Computed values

Compound & Space group & Case & Theory & Remark & Result \\
\hline
amorphous HfO2 bearing 6.7 OH groups per square nanometer & - & C atom (in C12H29N3Ta; bonded to 3 H and C; one of 7 alike) of the adsorbed product of the step O-H* + Ta(NtBu)(NEt2)3 → O-Ta(NtBu)(NEt2)2* + HNEt2, coverage 0.84 per nm² & HSE06 ΔSCF on r2SCAN+rVV10 geometries & not checked against measurements; one small patch, and a learned potential made the glass; the product may have lower forms & core-level C 1s binding-energy shift (relative to C bonded to 3 H and C in gaseous Ta(NtBu)(NEt2)3, C-C 1.53 Å) -0.65 eV \\
trinickel aluminide & Pm-3m, #221 & Br bound to the Al vacancy, Br next to 12 Ni, including the vacancy's formation, Br taken from Br2 gas, removed Al referred to the pure element & PBEsol on rescaled r2SCAN geometries & not checked against measurements; run without spin, though r2SCAN would give the crystal moments & solution energy without ZPE correction 3.73 eV; solution energy including r2SCAN zero-point energy 3.74 eV \\
α-cristobalite SiO2(101) slab bearing 4.9 single silanols (≡Si-OH) per square nanometer of surface & - & band of the O-C stretch of CH2 bonded to C and O (mixed with the C-C stretch of CH3 bonded to C; the 3rd highest in wavenumber of 3 such; one mode per cell) at the reacting site after the step O-H* + Hf(OEt)4 → O-Hf(OEt)3* + EtOH, 1.6 nm² cell & rev-vdW-DF2 & not checked against measurements; the product may have lower forms & infrared intensity per cell for polarization perpendicular to the surface 17 km/mol \\
bare monoclinic ZrO2(-111) & - & Zr atom (bonded to 3 N, H and 5 C, and to O of the surface) of intact adsorbed ZrCp(NMe2)3, coverage 0.75 per nm² & r2SCAN ΔSCF on r2SCAN+rVV10 geometries & its lab check passed, but had no case like this; its calibration, in a metal, may not carry over; less sure for a transition metal in a compound & Zr 3d5/2 binding energy (referenced to the vacuum level of the adsorbate-free surface, calibrated to one measured line) 186.84 eV \\
gas-phase ligand exchange Cu(P(CH3)3)(acac) + AlCl3 → Cu(P(CH3)3)Cl + Al(acac)Cl2 & - & acac: acetylacetonate & r2SCAN-D4//ωB97X-D3(BJ) & not checked against measurements; a lower saddle may exist & ΔH‡ (298 K, singlet path, vs. separated reactants) -160.9 kJ mol⁻¹ \\
adsorbate-free wurtzite-structure ZnO(10-10) & - & ordered monolayer of the thiol C6H5F9S (R-SH → RS* + H*, R = 1H,1H,2H,2H-perfluorohexyl, H* on a surface anion), 2.98 molecules per nm², 1 per cell & r2SCAN+rVV10 on rev-vdW-DF2 geometries & this kind of calculation missed its lab check; such changes were mostly too negative & change in work function after coating, taken as the vacuum-level step with band bending neglected 0.28 eV \\
amorphous mixed oxide of indium, gallium and zinc in the atomic proportions 1:3:2 & - & O atom (neighbours Ga at 1.86 Å (which has 4 O), Ga at 2.04 Å (5 O), Zn at 2.14 Å (5 O), In at 2.41 Å (6 O); 2.33 Å from the defect) at an O vacancy (charge +2; the missing O was bonded to 2 Ga and 1 Zn; nearest metals Ga at 2.0 Å, Zn at 2.2 Å, Ga at 2.2 Å, Ga at 2.9 Å and Ga at 2.9 Å), 1 eV broadening, energy scale calibrated to ZnO's measured peak & LAK with a full core hole on r2SCAN geometries & not checked against measurements; a learned potential made the glass & peak absorption cross section at the oxygen K edge (1st peak out of 2) 1.22 Mb; maximum cross-section σ_max of O K-edge absorption peak 2 of 2 0.68 Mb \\
zinc-blende AlAs & F-43m & C on As's site next to Te on As's site, charge 0, Cs symmetry, local vibrational mode: the 6th highest of 13 found about its light atoms, mostly of atoms other than the defect's C, in a phonon gap & r2SCAN meta-GGA & its lab check passed, but had no case like this; further local modes may be missing & harm. freq. 314 1/cm \\